DFT results

Formula	Symmetry	Case	Method	Remark	Result
amorphous In-Ga-Zn oxide (In:Ga:Zn = 1:2:1)	-	H atom (neighbours In at 1.79 Å (which has 5 O), Zn at 2.02 Å (4 O); nearest O at 2.32 and 2.55 Å) at an O vacancy holding two H (charge 0; as two H on metals; the missing O was bonded to 1 In, 2 Ga and 1 Zn; nearest metals Zn at 1.9 Å, Ga at 2.0 Å, In at 2.2 Å, Ga at 3.0 Å and Ga at 3.2 Å)	r2SCAN	such values missed their lab check, which had only other elements; a learned potential made the glass; includes a lasting rearrangement of the glass	C_Q (e²qQ/h) of ²H 0.044 MHz; electric field gradient asymmetry parameter 0.27
4H-carborundum	P63mc	O_{i}-Cl_{C}, 4H polytype, charge 0, spin 1/2, on the quasi-cubic site of C, about Cs symmetry	r2SCAN on HSE06 geometries	-	total spin-up minus spin-down population of the C atoms 0.29 electrons; total spin-up minus spin-down population of the Cl atoms 0.02 electrons; total spin-up minus spin-down population of the O atoms 0.00 electrons; total spin-up minus spin-down population of the Si atoms 0.69 electrons
beta-Ga2O3	C2/m	S on O's site next to interstitial H, charge +1, at a 3-fold site of O, C1 symmetry	PBEsol at r2SCAN's lattice	the structure may be metastable in r2SCAN	d(H–O) at the defect 0.997 Å; H···A distance (A = nearest acceptor faced by the defect H, here O) 2.436 Å
reaction Sc(Me-amd)* → Sc(CH3NC(CH3)NCH2)* + H* on Al/Sc-terminated Al3Sc(111)	-	Me-amd: N,N'-dimethylacetamidinate	harmonic transition-state theory on RPBE//rev-vdW-DF2	-	log10(kf/s⁻¹) at 200 °C 0.9; log10(kf/s⁻¹) at 300 °C 2.8; log10(kf/s⁻¹) at 400 °C 4.2; log10 of the reverse rate constant in s⁻¹ at 300 °C, per site at unit coverages 6.8
gaseous Ni(NH2NH)(tmeda)Cl	-	tmeda: tetramethylethylenediamine	PW6B95-D3(BJ)//ωB97X-D3(BJ)	a ground state's spin is unsure	singlet–triplet energy difference (singlet minus triplet) 2.8 kJ/mol
β-Si3N4(0001) functionalized with NH2 at 6.0/nm² and NH at 6.0/nm²	-	band of the antisymmetric N-H stretch of hydrogen-bonded NH2 bonded to Si (one mode per cell) at the reacting site after the step N-H* + Hf(MeCp)2Me(OMe) → N-Hf(MeCp)2(OMe)* + CH4, 1.5 nm² cell	r2SCAN+rVV10	the product may have lower forms	mean length of the bonds involved in the stretch 1.011 Å; Cartesian IFC between the bonded atoms in the bond direction 41.8 eV/Å²; H···N hydrogen bond distance 2.11 Å
the aqueous oxidation of the Si-Si bond of SiH3-SiH3 (a cluster model of silicon) by H2O2 with HF	-	3 further explicit waters, etchant at 1 mol/L, its parts already together, one-step oxidation	r2SCAN-D4/SMD//B3LYP-D4	this method missed its lab check; the change with temperature is unreliable	base-10 logarithm of the per-bond Eyring rate in s⁻¹ at 80 °C and a pre-associated etchant concentration of 1 mol L⁻¹ -1.2
orthorhombic tungsten(IV) telluride	Pmn21	r2SCAN structure, axes a < b < c	HSE06 + Boltzmann transport with a constant mean free path	not checked against measurements; without dispersion, so weakly bound layers or chains may lie too far apart; its Fermi surface is small, so slight doping could change this greatly; this method found a gap on its coarse mesh, which may be false	transverse orbital magnetoresistance ratio averaged over three axes for field times mean free path of 100 T nm 5.4 %; transverse orbital magnetoresistance ratio averaged over three axes for field times mean free path of 1000 T nm 270 %; longitudinal Lorentz-force magnetoresistance Δρ/ρ0 (three-axis mean, B × mean free path = 100 T nm) 1.7 %; longitudinal Lorentz-force magnetoresistance Δρ/ρ0 (three-axis mean, B × mean free path = 1000 T nm) 14 %
hydroxylated α-Al2O3(0001) termination with 15.3 μ-OH/nm²	-	Ti atom (bonded to 4 I, and to 3 O of the surface) of intact adsorbed TiI4, coverage 0.73 per nm²	PBEsol ΔSCF on r2SCAN+rVV10 geometries	its lab check passed, but had no case like this; its calibration, in a metal, may not carry over; less sure, as electrons probably drifted into a level that the hole pulls down; less sure for a transition metal in a compound	Ti 2p3/2 core-level binding energy (CLBE, from the surface's pre-adsorption vacuum level, aligned to one measured peak) 460.97 eV
a-SiO2 functionalized with OH at 4.1 groups/nm²	-	N atom (in C11H24HfN3; bonded to 2 C and Hf; one of 2 alike) of reacted HfCp(NMe2)3 (turned into C11H24HfN3 (with H from the slab, on O)), coverage 0.69 per nm²	PBEsol ΔSCF on r2SCAN+rVV10 geometries	its lab check passed, but had no case like this; one small patch, and a learned potential made the glass; the surface is metastable, as it has a lower form; other products may be lower	N 1s core-level binding energy (CLBE, from the surface's pre-adsorption vacuum level, aligned to one measured peak) 402.98 eV
HfO2 (monoclinic, P21/c)	-	clamped to the polar phase's (001) plane at +1% biaxial strain, in its own lowest orientation	r2SCAN+rVV10	-	average dynamical charge of Hf, Born (transverse) 5.13 e; average dynamical charge of O, Born (transverse) -2.57 e
rhombohedral aluminium trifluoride	-	point defect O_{F}	HSE06	not checked against measurements	most positive thermodynamically stable charge state 1 e; lowest value of q among the stable charge states -1 e